DFT results

Task: estimate the DFT-r2SCAN result for Al-site Be neighboring Al-site Y in wurtzite AlN (P6<sub>3</sub>mc, No. 186).
Answer: E<sub>bind</sub> (Be<sub>Al</sub> (q = 0) + Y<sub>Al</sub> (q = 0) -> (Be<sub>Al</sub>–Y<sub>Al</sub>) (q = 0), positive if bound) 0.33 eV and E<sub>bind</sub> (Be<sub>Al</sub> (q = -1) + Y<sub>Al</sub> (q = 0) -> (Be<sub>Al</sub>–Y<sub>Al</sub>) (q = -1), positive if bound) 0.17 eV

Task: estimate the DFT-r2SCAN result for substitutional N neighboring substitutional N in diamond-cubic Ge (Fd-3m, No. 227).
Answer: E<sub>bind</sub> (N<sub>Ge</sub> (q = 0) + N<sub>Ge</sub> (q = 0) -> (N<sub>Ge</sub>–N<sub>Ge</sub>) (q = 0), positive if bound) 1.91 eV

Q: What does DFT-HSE06 give for Al-site Ga neighboring a missing O atom in alpha-Al<sub>2</sub>O<sub>3</sub> (R-3c, No. 167)?
A: The E<sub>bind</sub> (Ga<sub>Al</sub> (q = 0) + v<sub>O</sub> (q = +2) -> (Ga<sub>Al</sub>–v<sub>O</sub>) (q = +2), positive if bound) is 0.23 eV, the E<sub>bind</sub> (Ga<sub>Al</sub> (q = 0) + v<sub>O</sub> (q = 0) -> (Ga<sub>Al</sub>–v<sub>O</sub>) (q = 0), positive if bound) is 1.29 eV and the E<sub>bind</sub> (Ga<sub>Al</sub> (q = -1) + v<sub>O</sub> (q = 0) -> (Ga<sub>Al</sub>–v<sub>O</sub>) (q = -1), positive if bound) is 1.92 eV.

Task: estimate the DFT-r2SCAN result for Ga-site Ca neighboring the H interstitial in wurtzite GaN (P6<sub>3</sub>mc, No. 186).
Answer: E<sub>bind</sub> (Ca<sub>Ga</sub> (q = -1) + H<sub>i</sub> (q = +1) -> (Ca<sub>Ga</sub>–H<sub>i</sub>) (q = 0), positive if bound) 1.58 eV

Task: estimate the DFT-r2SCAN result for substitutional Al neighboring substitutional As in C (Fd-3m, No. 227).
Answer: E<sub>bind</sub> (Al<sub>C</sub> (q = +1) + As<sub>C</sub> (q = +1) -> (Al<sub>C</sub>–As<sub>C</sub>) (q = +2), positive if bound) 0.08 eV, E<sub>bind</sub> (Al<sub>C</sub> (q = 0) + As<sub>C</sub> (q = +1) -> (Al<sub>C</sub>–As<sub>C</sub>) (q = +1), positive if bound) -0.16 eV and E<sub>bind</sub> (Al<sub>C</sub> (q = -1) + As<sub>C</sub> (q = +1) -> (Al<sub>C</sub>–As<sub>C</sub>) (q = 0), positive if bound) -0.35 eV

Q: What does DFT-HSE06 give for substitutional Au neighboring the H interstitial in Si-I?
A: The E<sub>bind</sub> (Au<sub>Si</sub> (q = 0) + H<sub>i</sub> (q = +1) -> (Au<sub>Si</sub>–H<sub>i</sub>) (q = +1), positive if bound) is 0.79 eV, the E<sub>bind</sub> (Au<sub>Si</sub> (q = -1) + H<sub>i</sub> (q = +1) -> (Au<sub>Si</sub>–H<sub>i</sub>) (q = 0), positive if bound) is 1.27 eV, the E<sub>bind</sub> (Au<sub>Si</sub> (q = 0) + H<sub>i</sub> (q = -1) -> (Au<sub>Si</sub>–H<sub>i</sub>) (q = -1), positive if bound) is 1.55 eV and the E<sub>bind</sub> (Au<sub>Si</sub> (q = -1) + H<sub>i</sub> (q = -1) -> (Au<sub>Si</sub>–H<sub>i</sub>) (q = -2), positive if bound) is 1.23 eV.

Task: estimate the DFT-HSE06 result for Hf-site Al neighboring Zr-site La in ordered Hf<sub>0.5</sub>Zr<sub>0.5</sub>O<sub>2</sub> (Pc, No. 7) (an ordered alloy) (remark: Al_Hf–La_Zr(0) can rearrange into a lower defect; the host may rearrange around Al_Hf–La_Zr(0); Al_Hf–La_Zr can rearrange into a lower defect).
Answer: E<sub>bind</sub> (neutral pair from neutral constituents, positive if bound) 1.44 eV

Q: What does DFT-r2SCAN give for Hf-site Ba neighboring Hf-site Si in m-HfO<sub>2</sub>?
A: The E<sub>bind</sub> (Ba<sub>Hf</sub> (q = -2) + Si<sub>Hf</sub> (q = 0) -> (Ba<sub>Hf</sub>–Si<sub>Hf</sub>) (q = -2), positive if bound) is 1.44 eV.